First-principles data

Within r²SCAN, As2 Ba5 O1 Se1 in No. 123 is found to have a C33 of 75.18 GPa, a C44 of 19.54 GPa, a Poisson's ratio (Hill) of 0.256, an isotropic aggregate V$_{P}$ of 3.771 km/s, a transverse wave speed c$_{T}$ in a polycrystalline solid of 2.161 km/s and a θ$_{D}$ from elastic constants of 219.2 K.
Within GGA-PBEsol, Al1 Mg2 Rh1 in No. 194 is found to have a C33 of 105.7 GPa, a C44 of 42.43 GPa, a Poisson's ratio (Hill) of 0.306, an isotropic aggregate V$_{P}$ of 5.744 km/s, a transverse wave speed c$_{T}$ in a polycrystalline solid of 3.037 km/s and a θ$_{D}$ from elastic constants of 390.4 K.
Within GGA-PBEsol, Ga1 La1 Ni2 in No. 194 is found to have a C33 of 124.4 GPa, a C44 of 24.70 GPa, a Poisson's ratio (Hill) of 0.323, an isotropic aggregate V$_{P}$ of 4.307 km/s, a transverse wave speed c$_{T}$ in a polycrystalline solid of 2.203 km/s and a θ$_{D}$ from elastic constants of 282.1 K.
Within r²SCAN, Ca1 Pd3 Si2 in No. 191 is found to have a C33 of 267.7 GPa, a C44 of 60.97 GPa, a Poisson's ratio (Hill) of 0.310, an isotropic aggregate V$_{P}$ of 5.547 km/s, a transverse wave speed c$_{T}$ in a polycrystalline solid of 2.912 km/s and a θ$_{D}$ from elastic constants of 376.6 K.